Simulation summary

formula, symmetry, case, functional, remark, result
TaW6, -, "(10-10) slab, about 10 Å thick ({541} on the underlying cubic axes), with Mo for the outermost W", HSE, -, theoretical band gap 0.00 eV
Sr2YTaO6, P21/c, "(010) surface, 11.7 Å film", GGA-PBEsol, -, ionization potential 5.67 eV
Sc4SeS2, R-3m, "neutral S vacancy, 28-atom cell, from the pure elements", GGA-PBEsol, -, defect formation energy 4.56 eV
stannite-type Cu2ZnGeTe4, -, "Sn_Zn, 1 in 4", HSE, doubtful: it includes the strain energy of another functional's geometry, substitution energy 1.75 eV
Mg14GaSn, Amm2, -, EV93, -, density of states within about 0.4 eV of the Fermi level 0.385 states/eV per atom
Y3Pt2Ni, P4/mmm, "Cu_Ni, 11.1% Cu", optPBE-vdW, "doubtful: the k-mesh, or the interpolation on it, may be too coarse", density of states within about 0.4 eV of the Fermi level 0.611 states/eV per atom
L10 MnAl, -, "Ir_Mn, 1 in 16", r²SCAN+rVV10, -, substitution energy -1.05 eV
In2Po5, -, "Sn_In in a sheet, 1 in 10", GGA-PBEsol, -, work function 4.08 eV
Mg2In7, P-31m, "(10-11) surface, 8.4 Å film", GGA-PBEsol, -, theoretical band gap 0.00 eV
Fe4CoPt3, C2/m, "Cu substituting for Pt (next to 4 Co and 8 Fe), 1 in 12", BEEF-vdW, -, substitution energy 0.80 eV
Sr3PbBa2B2N6, I4mm, -, GGA-PBEsol, -, mean electron mass 0.91 electron masses
LaPdCuSn2, P2_1/m, "(010) surface, 6.7 Å film", r²SCAN+SOC, -, density of states within about 0.2 eV of the Fermi level 0.701 states/eV per atom
Cs2LiCrI6, P-3m1, -, r²SCAN, -, largest spin moment on one atom 3.196 μB
Sc3FeC3, Cmcm, "V_Sc× (site 1 of 2), 28-atom cell", HISS, -, density of states within about 0.4 eV of the Fermi level 0.169 states/eV per atom; spin polarisation near the Fermi level 75.51 %; net spin moment of the cell 9 μB; largest spin moment on one atom 1.942 μB
Fe5Sn, P-3m1, "(10-10) surface, 10.6 Å film", GGA-PBEsol, -, surface energy 2.38 J/m²
K2MgSnTe4, I-42m, "(100) surface, 12.8 Å film", HSE, -, surface energy 0.16 J/m²